At the PBEsol level, Li2Na2K3RbTe4 (Fmm2, orthorhombic) shows a formation energy per atom of -1.00 eV atom⁻¹. According to PBEsol+DMFT, Mn at the Y position in Y2C3N6 (C2/m, monoclinic) (12.5% Mn-doped) has a largest long-lived d-shell local moment in the paramagnetic state of 4.018 μB and an instantaneous d-shell moment (maximum over sites) of 4.108 μB. According to r2SCAN, a neutral missing Na atom (site 3 of 4) in MgNa4Si2Se6 (C2, monoclinic) (26-atom supercell) has an average outward relaxation of the first-neighbor shell around the defect of -0.006 angstrom and a maximum host-atom displacement of 0.162 angstrom. At the r2SCAN level, neutral interstitial H in Ir4YGe6 (I-42m, tetragonal) (33-atom supercell) shows an electronic density of states near the Fermi level (within about 0.4 eV) of 0.270 states/eV per atom. At the rev-vdW-DF2 level, Zr3ThN4I4 (I4mm, tetragonal) shows a volume per atom of 23.1 Å³ per atom. According to SevenNet-l3i5 (machine-learned potential), As at the Se position (next to 4 Cd) in HgCd2Se3 (I-4m2, tetragonal) (1 of 15 replaced) has an energy of substitution of 1.46 eV. According to r2SCAN+SOC, Ga2Pt2ScCa (P-3m1, trigonal) (remark: doubtful: it includes the strain energy of another functional's geometry) has a formation energy per atom of -1.04 eV atom⁻¹. At the PBEsol level, In at the Mg position in MnMgRb2F6 (Fm-3m, cubic) (1 of 4 replaced) shows an energy of substitution of 5.10 eV. At the sX-LDA level, the (0001) AcAt3 surface (P6_3/m, hexagonal) (film 9.8 angstroms in thickness) shows a theoretical bandgap energy of 3.31 eV. According to BEEF-vdW, Au at the Zn position in Zn6TaTi2 (P6/mmm, hexagonal) (1 of 18 replaced) has an electronic density of states near the Fermi level (within about 0.4 eV) of 0.717 states/eV per atom. At the HSE06 level, pyrochlore Ir2La2O7 shows an electronic density of states near the Fermi level (within about 0.4 eV) of 0.328 states/eV per atom. At the PBEsol level, the (100) ZnPtZr4 surface (C2/m, monoclinic) (film 16.3 angstroms in thickness) shows a surface energy σ of 2.21 J/m². At the PBEsol level, Al3Cu2Ni (P4/mmm, tetragonal) (remark: without LO-TO splitting) shows a maximum zone-center phonon frequency (no LO-TO splitting) of 351 1/cm. At the HSE06 level, a neutral Ga vacancy in CuInGa4O8 (F-43m) (28-atom cell) shows an electronic density of states near the Fermi level (within about 0.4 eV) of 0.007 states/eV per atom, a net μ_spin per cell of 3 μB and a maximum local spin moment of 0.880 μB. At the HSE06 level, the (001) Cu3Ni surface (Pmmn, orthorhombic) (film 8.6 angstroms in thickness) shows an electronic density of states near the Fermi level (within about 0.2 eV) of 0.258 states/eV per atom. At the r2SCAN level, Br substituting for N in RuN2 (Pnnm) (1 in 16) shows an energy of substitution of 2.70 eV. According to PET-OMat-S+D3(BJ) (machine-learned potential), In at the Cd position (site 1 of 3) in ZnCd3Te4 (Pm, monoclinic) (1 of 12 replaced) has an energy of substitution of 0.45 eV. According to HSE06, Nb at the Ru position in RuCoSr3O6 (R-3c, rhombohedral) (1 of 4 replaced) (remark: doubtful) has a theoretical largest Eg near the Fermi energy of 0.635 eV and a theoretical HOMO-LUMO energy gap ΔEHL of 0.385 eV. According to SOGGA, the (11-20) Tl2YNaCl6 surface (R-3, rhombohedral) (film 3.8 angstroms in thickness) has an electron affinity of 3.27 eV. At the PBEsol level, Cu4Sc3Si2 (P-62m, hexagonal) shows an electronic density of states near the Fermi level (within about 0.4 eV) of 0.536 states/eV per atom. At the r2SCAN level, Ga at the B position (7-fold site) in iron tetraboride (P6_3/mmc, hexagonal) (1 of 32 replaced) shows an electronic density of states near the Fermi level (within about 0.4 eV) of 0.235 states/eV per atom and a DOS spin polarization near EF of -16.01 %. At the HSE06 level, a neutral missing Cu atom (next to 4 Ag and 8 Cu) in Cu3Ag (P4/mmm, tetragonal) (32-atom supercell) shows an electronic density of states near the Fermi level (within about 0.4 eV) of 0.235 states/eV per atom. According to HSE03+SOC, Al2MoW5 (P-4m2, tetragonal) has a theoretical bandgap energy of 0.00 eV. At the r2SCAN level, AlTi3B4 (Pmmm, orthorhombic) shows a cell parameter a of 3.031 angstrom, a length of lattice vector b of 3.291 angstrom and a c lattice constant of 8.222 angstrom.